compound; space group; system; functional; result
L12 UAl₃; -; -; HISS; "density of states N(E) averaged over approximately E_F ± 0.4 eV 0.298 states/eV per atom; largest single-site spin moment (m_max) 2.460 Bohr magnetons"
MoFeNi14; P4/mmm; neutral Ni vacancy (site 1 of 5), 32-atom cell; r2SCAN meta-GGA; "density of states N(E) averaged over approximately E_F ± 0.4 eV 0.928 states/eV per atom; spin polarisation of the electronic states near the Fermi level -57.12 %; M_tot per cell 21.36 Bohr magnetons; largest single-site spin moment (m_max) 3.332 Bohr magnetons"
Nb5WC3N3; P3m1; neutral N vacancy (site 1 of 3), 48-atom cell; optB88-vdW; density of states N(E) averaged over approximately E_F ± 0.4 eV 0.379 states/eV per atom
TiTaCr₄; F4̄3m; -; r2SCAN+SOC; density of states N(E) averaged over approximately E_F ± 0.4 eV 0.682 states/eV per atom
RhPd₇; Fm3̄m; Bᵢ (q = 0) center, 32-atom cell; AM05; density of states N(E) averaged over approximately E_F ± 0.4 eV 1.597 states/eV per atom
L12 TiCo3; Pm-3m; Ca substituting for Ti, 1 in 8; GGA-PBEsol; "density of states N(E) averaged over approximately E_F ± 0.4 eV 1.241 states/eV per atom; spin polarisation of the electronic states near the Fermi level -53.29 %; M_tot per cell 23.11 Bohr magnetons; largest single-site spin moment (m_max) 1.124 Bohr magnetons"
ZrIn₆; Fm3̄m; In_Zr (q = 0) center, 28-atom cell; r2SCAN+SOC; density of states N(E) averaged over approximately E_F ± 0.4 eV 0.481 states/eV per atom
ordered Zr₀.₃₇₅Ti₀.₆₂₅N; R3̄m; Bi_Zr center (site 1 of 2), 11.1% Bi; r2SCAN meta-GGA; density of states N(E) averaged over approximately E_F ± 0.4 eV 0.390 states/eV per atom
AlB2-type MoB₂; -; Pd_Mo center, 12.5% Pd; r2SCAN meta-GGA; density of states N(E) averaged over approximately E_F ± 0.4 eV 0.400 states/eV per atom
Ca2Rh3Pt; R-3m; Ag substituting for Rh, 1 in 12; optB88-vdW; density of states N(E) averaged over approximately E_F ± 0.4 eV 0.710 states/eV per atom
Sc₄PdAu₂Ga; R3̄m; -; HSE06 hybrid DFT; density of states N(E) averaged over approximately E_F ± 0.4 eV 0.483 states/eV per atom
In₅N₂As₃; Cm; S_N center, 1 in 6; r2SCAN meta-GGA; density of states N(E) averaged over approximately E_F ± 0.4 eV 0.118 states/eV per atom
SrCrNiP₂; I4̄m2; Co_Cr center, 1 in 5; v2-sregTM; density of states N(E) averaged over approximately E_F ± 0.4 eV 0.569 states/eV per atom
TiTa₂NbC₃; R3m; Ta_Nb (q = 0) center, 28-atom cell; r2SCAN meta-GGA; density of states N(E) averaged over approximately E_F ± 0.4 eV 0.453 states/eV per atom
TiV2Ir; F-43m; neutral Ti-on-V antisite (next to 4 Ti and 4 V), 32-atom cell; GGA-PBEsol; density of states N(E) averaged over approximately E_F ± 0.4 eV 0.835 states/eV per atom
Sc4SnSe3; Cmmm; -; r2SCAN+SOC; density of states N(E) averaged over approximately E_F ± 0.4 eV 0.455 states/eV per atom
Ag₃SiTe₄; I4̄2m; -; HSE03; density of states N(E) averaged over approximately E_F ± 0.4 eV 0.483 states/eV per atom
MgTi₂Rh₃; P4/mmm; -; r2SCAN meta-GGA; density of states N(E) averaged over approximately E_F ± 0.4 eV 0.739 states/eV per atom
Ni6Co4CuAl; Imm2; -; GGA-PBEsol; "density of states N(E) averaged over approximately E_F ± 0.4 eV 1.123 states/eV per atom; spin polarisation of the electronic states near the Fermi level -58.51 %; largest single-site spin moment (m_max) 1.654 Bohr magnetons; enthalpy of mixing ΔH_mix from the Immm end members Ni₆Cu₅Al and Ni₆Co₅Al 21.38 meV/atom"
SrLa₃Al₈; P3m1; -; rSCAN; density of states N(E) averaged over approximately E_F ± 0.4 eV 0.572 states/eV per atom
CaMg₅Sc₄; P4/mmm; Sc_Mg (q = 0) center (site 1 of 3), 40-atom cell; DFT-LDA; density of states N(E) averaged over approximately E_F ± 0.4 eV 1.143 states/eV per atom
ZrTi₄VN₆; P1; Vac_Ti (q = 0) center (site 4 of 4), 36-atom cell; GGA-PBEsol; density of states N(E) averaged over approximately E_F ± 0.4 eV 0.356 states/eV per atom
Ti₂S₃; P3̄1c; V_S (q = 0) center, 40-atom cell; r2SCAN meta-GGA; density of states N(E) averaged over approximately E_F ± 0.4 eV 0.593 states/eV per atom
Sc5Ge3; Fmmm; -; HSE06 hybrid DFT; density of states N(E) averaged over approximately E_F ± 0.4 eV 0.705 states/eV per atom
Ta₃Ti₂V₂C₇; R3̄m; -; OFR2; density of states N(E) averaged over approximately E_F ± 0.4 eV 0.361 states/eV per atom
Ta5Te2; -; Nb substituting for Ta (next to 13 Ta and 1 Te) in a sheet, 1 in 20; optB88-vdW; density of states N(E) averaged over approximately E_F ± 0.4 eV 0.715 states/eV per atom
PdSe₂; Pa3̄; Sc_Pd center, 1 in 8; TASK; density of states N(E) averaged over approximately E_F ± 0.4 eV 0.540 states/eV per atom
NbMoSn₂S₈; Pmm2; Sb_Sn center (site 2 of 2), 1 in 4; r2SCAN+rVV10; density of states N(E) averaged over approximately E_F ± 0.4 eV 0.328 states/eV per atom
Si₃CSn₂; Cm; V_Si (q = 0) center (site 3 of 3), 36-atom cell; MS2; density of states N(E) averaged over approximately E_F ± 0.4 eV 0.193 states/eV per atom
Nb₁₄ZnSn; P4/mmm; -; HSE06 hybrid DFT; density of states N(E) averaged over approximately E_F ± 0.4 eV 0.855 states/eV per atom
Ba2Au3Si; Pmm2; Ga substituting for Au (next to 2 Si), 1 in 12; DFT-LDA; density of states N(E) averaged over approximately E_F ± 0.4 eV 0.524 states/eV per atom
MgAu₆; P4/mmm; -; HISS; density of states N(E) averaged over approximately E_F ± 0.4 eV 0.228 states/eV per atom